First-principles data

Task: estimate the DFT-LDA result for the (110) facet of Mo5Pt4 (I4/mmm, no. 139) (film thickness 5.9 Å).
Answer: density of states within about 0.2 eV of the Fermi level 0.936 states/eV per atom

Q: What does r2SCAN meta-GGA give for the (110) facet of Heusler TaNi2Al (film thickness 8.4 Å)?
A: The density of states within about 0.2 eV of the Fermi level is 0.682 states/eV per atom.

Task: estimate the rMS-RPBEl result for Pt2Ag (P-3m1, no. 164).
Answer: density of states within about 0.2 eV of the Fermi level 1.012 states/eV per atom and mean Fermi velocity 4.546 10⁵ m/s

Q: What does r2SCAN meta-GGA give for the (11-20) facet of Pt2Ni3Sn4 (P3m1, no. 156) (film thickness 8.3 Å)?
A: The density of states within about 0.2 eV of the Fermi level is 0.584 states/eV per atom.

Q: What does BEEF-vdW give for ZrRuFeSn (F-43m, no. 216)?
A: The density of states within about 0.2 eV of the Fermi level is 0.167 states/eV per atom and the mean Fermi velocity is 1.948 10⁵ m/s.

Task: estimate the DFT (PBEsol) result for a sheet of NbCrS5 (P21/m) (2 layers).
Answer: density of states within about 0.2 eV of the Fermi level 0.309 states/eV per atom, spin polarisation near the Fermi level 64.43 % and largest spin moment on one atom 2.918 μB

Task: estimate the HSE06 hybrid DFT result for the (110) surface of MgScHfFe (P4mm) (6.5 Å film) (remark: doubtful).
Answer: density of states within about 0.2 eV of the Fermi level 0.657 states/eV per atom

Task: estimate the HSE06 hybrid DFT result for the (110) facet of Sc3Te4 (C2/m, no. 12) (film thickness 7.8 Å).
Answer: density of states within about 0.2 eV of the Fermi level 0.338 states/eV per atom

Q: What does r2SCAN meta-GGA give for the (0001) facet of MgNi2Cu3 (R-3m, no. 166) (film thickness 12.5 Å) (remark: doubtful)?
A: The density of states within about 0.2 eV of the Fermi level is 0.714 states/eV per atom.

Q: What does HISS give for a (100) film of Ca2Cu2Ga (about 8 Å thick)?
A: The density of states within about 0.2 eV of the Fermi level is 0.287 states/eV per atom.

Task: estimate the N12 result for ordered ZrS0.5Se0.5Te (Pm, no. 6).
Answer: density of states within about 0.2 eV of the Fermi level 0.212 states/eV per atom

Task: estimate the DFT (PBEsol) result for CrTi2ZrN4 (R3m, no. 160).
Answer: density of states within about 0.2 eV of the Fermi level 0.334 states/eV per atom, spin polarisation near the Fermi level -18.19 % and largest spin moment on one atom 1.946 μB

Q: What does WC give for Rb2NbCl6 (Fm-3m, no. 225)?
A: The density of states within about 0.2 eV of the Fermi level is 1.137 states/eV per atom.

Task: estimate the r2SCAN+rVV10 result for the (010) facet of Ti6MoCo5 (Cmmm, no. 65) (film thickness 18.8 Å).
Answer: density of states within about 0.2 eV of the Fermi level 0.779 states/eV per atom

Q: What does DFT (PBEsol) give for the (010) facet of Sc6NiGa5 (Cmmm, no. 65) (film thickness 20.8 Å)?
A: The density of states within about 0.2 eV of the Fermi level is 0.726 states/eV per atom.

Q: What does r2SCAN meta-GGA give for the (11-20) surface of CoNi4Cu3 (P3m1) (3.7 Å film)?
A: The density of states within about 0.2 eV of the Fermi level is 0.668 states/eV per atom, the spin polarisation near the Fermi level is -62.42 % and the largest spin moment on one atom is 2.101 μB.

Task: estimate the HISS result for the (101) facet of YCu4Zn2 (I4/mmm, no. 139) (film thickness 7.8 Å).
Answer: density of states within about 0.2 eV of the Fermi level 0.451 states/eV per atom

Task: estimate the HSE06 hybrid DFT result for the (010) surface of IrAl3 (Pnma) (11.5 Å film).
Answer: density of states within about 0.2 eV of the Fermi level 0.240 states/eV per atom

Task: estimate the HISS result for the (001) facet of FeNi2 (Cmcm, no. 63) (film thickness 5.2 Å) (remark: doubtful: the cells may be in different spin or electronic states, so their differences needn't come from the stated change).
Answer: density of states within about 0.2 eV of the Fermi level 0.166 states/eV per atom, spin polarisation near the Fermi level 45.02 % and largest spin moment on one atom 3.494 μB

Q: What does DFT-LDA give for the (110) facet of RhCo3 (P4/mmm, no. 123) (film thickness 3.6 Å)?
A: The density of states within about 0.2 eV of the Fermi level is 1.685 states/eV per atom, the spin polarisation near the Fermi level is -42.60 % and the largest spin moment on one atom is 1.760 μB.

Q: What does HSE06 hybrid DFT give for the (110) facet of NiAlP (F-43m, no. 216) (film thickness 7.7 Å)?
A: The density of states within about 0.2 eV of the Fermi level is 0.142 states/eV per atom.

Q: What does rVV10 give for PdNb2S2Se4 (C2/m, no. 12)?
A: The density of states within about 0.2 eV of the Fermi level is 0.194 states/eV per atom.

Q: What does DFT (PBEsol) give for the (100) facet of TaMo (C2/m, no. 12) (film thickness 11.9 Å) (remark: doubtful)?
A: The density of states within about 0.2 eV of the Fermi level is 0.751 states/eV per atom.

Task: estimate the BEEF-vdW result for the (100) facet of Zr5Cu2Al (I4/mmm, no. 139) (film thickness 10.7 Å).
Answer: density of states within about 0.2 eV of the Fermi level 1.091 states/eV per atom

Task: estimate the DFT (PBEsol) result for the (010) facet of Ba3TcO6 (C2/m, no. 12) (film thickness 12.0 Å).
Answer: density of states within about 0.2 eV of the Fermi level 0.771 states/eV per atom

Q: What does r2SCAN meta-GGA give for the (010) surface of La3Pd2Au3 (Cmcm) (10.5 Å film)?
A: The density of states within about 0.2 eV of the Fermi level is 0.727 states/eV per atom.

Q: What does optB88-vdW give for the (010) facet of Ti2TaAl3 (Cmmm, no. 65) (film thickness 11.9 Å)?
A: The density of states within about 0.2 eV of the Fermi level is 0.750 states/eV per atom.

Task: estimate the r2SCAN meta-GGA result for the (110) facet of ScPt2Si (Cmcm, no. 63) (film thickness 3.4 Å) (remark: doubtful).
Answer: density of states within about 0.2 eV of the Fermi level 0.388 states/eV per atom

Task: estimate the r2SCAN meta-GGA result for the (010) facet of Hf3Ti2TaN6 (C2/m, no. 12) (film thickness 4.7 Å).
Answer: density of states within about 0.2 eV of the Fermi level 0.627 states/eV per atom

Task: estimate the MS0 result for ScRuCoP2 (I-4m2, no. 119).
Answer: density of states within about 0.2 eV of the Fermi level 0.353 states/eV per atom

Task: estimate the HSEsol+SOC result for Au2Sn3 (R-3c, no. 167).
Answer: density of states within about 0.2 eV of the Fermi level 0.354 states/eV per atom

Q: What does DFT-LDA give for Sc6FeSe2 (P-62m, no. 189)?
A: The density of states within about 0.2 eV of the Fermi level is 1.092 states/eV per atom.